Computed values

Be₃Mn₄Ge₃O₁₂S (space group P-43n); HSE06 hybrid DFT; electronic permittivity: 3.12; refractive index: 1.77; birefringence: 0.000; reflectance below the gap: 0.077; electronic polarisability: 29.9 Å³ per formula unit
BaPt(PO₄)₂ (space group C2/m); HSE06 hybrid DFT; electronic permittivity: 3.32; refractive index: 1.82; birefringence: 0.087; reflectance below the gap: 0.085; electronic polarisability: 16.9 Å³ per formula unit
alpha-B (space group R-3m); r2SCAN meta-GGA; electronic permittivity: 9.02; ionic permittivity: 0.16; refractive index: 3.00; birefringence: 0.428; reflectance below the gap: 0.250; electronic polarisability: 1.26 Å³ per formula unit; vs experiment: B (beta-rhombohedral, R-3m): electronic permittivity 8.4 (polycrystal, short-wavelength side of the 21 um absorption band); B (β-B, R-3m): refractive index 3.2 (at 1000 nm)
MnSeS (space group R3m); HSE06 hybrid DFT; electronic permittivity: 15.7; refractive index: 3.97; birefringence: 1.900; reflectance below the gap: 0.357; electronic polarisability: 11.9 Å³ per formula unit
Al₂Te₅ (space group I4/m); r²SCAN and r²SCAN+rVV10; electronic permittivity: 11.1; ionic permittivity: 8.31; refractive index: 3.33; birefringence: 0.789; reflectance below the gap: 0.289; electronic polarisability: 41.0 Å³ per formula unit
Ba₃Fe₂PtO₉ (space group P6₃mc); PBEsol+U; electronic permittivity: 12.5; ionic permittivity: 18.2; refractive index: 3.54; birefringence: 0.560; reflectance below the gap: 0.313; electronic polarisability: 36.7 Å³ per formula unit
ScCrAsO₆ (space group P4₂nm); r²SCAN+U and HSE06 (remark: has imaginary modes); electronic permittivity: 5.62; refractive index: 2.37; birefringence: 0.013; reflectance below the gap: 0.165; electronic polarisability: 13.2 Å³ per formula unit; highest polar longitudinal frequency: 831 cm-1
SrMgNiH₄ (space group P2₁3); HSE06 hybrid DFT; electronic permittivity: 5.97; refractive index: 2.44; birefringence: 0.000; reflectance below the gap: 0.176; electronic polarisability: 12.1 Å³ per formula unit
KAgO (space group I4/mmm); r2SCAN meta-GGA; electronic permittivity: 3.65; ionic permittivity: 2.22; refractive index: 1.91; birefringence: 0.228; reflectance below the gap: 0.098; electronic polarisability: 7.38 Å³ per formula unit
anorthite (CaAl₂Si₂O₈) (space group P-1); r2SCAN meta-GGA; electronic permittivity: 2.53; ionic permittivity: 4.71; refractive index: 1.59; birefringence: 0.017; reflectance below the gap: 0.052; electronic polarisability: 13.5 Å³ per formula unit; vs experiment: refractive index 1.58 (anorthite, at 589 nm, single value), size of the birefringence 0.013 (anorthite, at 589 nm, approximate value)
Sr₂(PO₄)I (space group P2₁/c); HSE06 hybrid DFT; electronic permittivity: 2.91; refractive index: 1.71; birefringence: 0.039; reflectance below the gap: 0.068; electronic polarisability: 14.8 Å³ per formula unit
TaSbO5 (space group C2/c); HSE06 hybrid DFT; electronic permittivity: 4.25; refractive index: 2.06; birefringence: 0.169; reflectance below the gap: 0.120; electronic polarisability: 10.6 Å³ per formula unit
Sr2C3 (space group Fdd2); r2SCAN meta-GGA; electronic permittivity: 6.12; ionic permittivity: 6.87; refractive index: 2.47; birefringence: 0.516; reflectance below the gap: 0.180; electronic polarisability: 14.2 Å³ per formula unit
Ni₂Fe₃P₆TeO₂₄ (space group R3); HSE06 hybrid DFT; electronic permittivity: 3.44; refractive index: 1.85; birefringence: 0.023; reflectance below the gap: 0.090; electronic polarisability: 46.7 Å³ per formula unit
SrCaLaSbO6 (space group Pc); r2SCAN meta-GGA; electronic permittivity: 3.81; ionic permittivity: 13.1; refractive index: 1.95; birefringence: 0.026; reflectance below the gap: 0.104; electronic polarisability: 16.3 Å³ per formula unit
r-BS (space group R-3m); r²SCAN and r²SCAN+rVV10; electronic permittivity: 5.91; ionic permittivity: 0.49; refractive index: 2.43; birefringence: 0.618; reflectance below the gap: 0.174; electronic polarisability: 4.07 Å³ per formula unit